{"formula": "LiFeO3", "sg": "Pnna", "case": "(100) surface, 9.5 Å film", "xc": "PBEsol+DMFT", "remark": "not the ground state", "largest local d moment surviving at long times in the paramagnet [μB]": 2.829, "maximum equal-time d-shell moment [μB]": 3.095}
{"formula": "Al₃Ga₃N₄As₂", "sg": "P3m1", "case": "neutral Ga vacancy (VGa) (next to 4 N), 36-atom cell, from the pure elements", "xc": "DFT (LDA)", "remark": "doubtful: it includes the strain energy of another functional's geometry", "defect formation enthalpy ΔH_f [eV]": 0.95}
{"formula": "In₃Rh₂Hf₃", "sg": "P6̄2m", "case": "Ir replacing Rh (IrRh), 1 in 6", "xc": "AM05", "DOS within ~0.4 eV of E_F [states/eV per atom]": 0.479}
{"formula": "Sn₂TaSSe₅", "sg": "Cm", "case": "2D sheet, 1 layer", "xc": "rVV10", "DOS within ~0.2 eV of E_F [states/eV per atom]": 0.209}